Simulation summary

r2SCAN meta-GGA predicts that a Zn atom (neighbours O at 1.98, 2.01 and 2.13 Å; H at 1.66 Å; nearest metal In at 2.72 Å; 1.66 Å from the defect) at an O vacancy with one H 2.5 Å away (charge -1; as H on metal; the missing O was bonded to 1 In and 3 Zn; the metals nearest to the vacant site are In at 1.6 Å, Zn at 1.8 Å, Zn at 1.8 Å, Zn at 2.1 Å and In at 3.4 Å) in In-Zn-O in the amorphous phase (In:Zn at. ratio 1:2) (remark: such values missed their lab check; a learned potential made the glass; it may ionize in a larger cell; metals trap two of the electrons, and in HSE06 such forms are almost never as stable as charge +1) has a nuclear quadrupole coupling constant C_Q of ⁶⁷Zn of 19.4 MHz and an asymmetry ηQ of the quadrupole coupling tensor of 0.83.
r2SCAN meta-GGA gives a Zn atom (bonded to 4 O; 2.42 Å from the defect) at interstitial H (charge -1; as a hydroxyl; nearest metals Zn at 2.4 Å, Ga at 2.4 Å, Ga at 2.6 Å, Ga at 2.8 Å and Zn at 3.1 Å) in amorphous oxide with a metal composition of In:Ga:Zn = 1:3:6 (remark: such values missed their lab check; a learned potential made the glass; metals trap two of the electrons, and in HSE06 such forms are almost never as stable as charge +1; the sign means little, as η is near 1) a nuclear quadrupole coupling constant C_Q of ⁶⁷Zn of 19.3 MHz and an asymmetry ηQ of the quadrupole coupling tensor of 0.99.
LAK on r²SCAN geometries predicts that a Zn atom (bonded to 5 O at 1.94 to 2.16 Å) in Ga-Zn-O in the amorphous phase (Ga:Zn at. ratio 1:1) (defect-free, melt-quenched sample 8) (remark: such values missed their lab check; a learned potential made the glass) has a nuclear quadrupole coupling constant C_Q of ⁶⁷Zn of 19.9 MHz.
LAK on r²SCAN geometries predicts that a Zn atom (neighbours O at 1.97, 2.00 and 2.15 Å; H at 1.60 Å; nearest metal Zn at 2.77 Å; 1.6 Å from the defect) at interstitial H (charge -1; as H on metal; nearest metals Zn at 1.6 Å, Zn at 1.7 Å, In at 3.1 Å, In at 3.4 Å and Zn at 3.4 Å) in amorphous oxide with a metal composition of In:Ga:Zn = 5:1:6 (remark: such values missed their lab check; a learned potential made the glass; usually not the lowest form at this charge; includes a lasting rearrangement of the glass; the sign means little, as η is near 1) has a nuclear quadrupole coupling constant C_Q of ⁶⁷Zn of 26.5 MHz and an asymmetry ηQ of the quadrupole coupling tensor of 0.97.
HSE06 on r²SCAN geometries gives a Zn atom (bonded to 4 O; to 5 O without the defect; 2.24 Å from the defect) at an O vacancy (charge +2; the missing O was bonded to 1 In and 3 Zn; nearest metals Zn at 2.2 Å, In at 2.3 Å, Zn at 2.3 Å, Zn at 2.5 Å and Zn at 3.3 Å) in In-Zn-O in the amorphous phase (In:Zn at. ratio 1:5) (remark: such values missed their lab check; a learned potential made the glass; the sign means little, as η is near 1) a nuclear quadrupole coupling constant C_Q of ⁶⁷Zn of -21.1 MHz.
r2SCAN meta-GGA gives a Zn atom (bonded to 4 O; 3.40 Å from the defect) at interstitial H (charge -1; as H on metal; nearest metals Zn at 1.6 Å, Zn at 1.8 Å, Zn at 3.0 Å, Zn at 3.0 Å and Zn at 3.2 Å) in Ga-Zn-O in the amorphous phase (Ga:Zn at. ratio 1:5) (remark: such values missed their lab check; a learned potential made the glass; usually not the lowest form at this charge; the sign means little, as η is near 1) a nuclear quadrupole coupling constant C_Q of ⁶⁷Zn of -24.6 MHz and an asymmetry ηQ of the quadrupole coupling tensor of 0.93.
LAK on r²SCAN geometries predicts that a Zn atom (bonded to 4 O at 1.89 to 2.12 Å) in Ga-Zn-O in the amorphous phase (Ga:Zn at. ratio 2:1) (defect-free, melt-quenched sample 5) (remark: such values missed their lab check; a learned potential made the glass) has a nuclear quadrupole coupling constant C_Q of ⁶⁷Zn of 25.0 MHz.
LAK on r²SCAN geometries predicts that a Zn atom (bonded to 4 O at 1.93 to 2.06 Å) in In-Zn-O in the amorphous phase (In:Zn at. ratio 1:3) (defect-free, melt-quenched sample 5) (remark: such values missed their lab check; a learned potential made the glass) has a nuclear quadrupole coupling constant C_Q of ⁶⁷Zn of 29.8 MHz.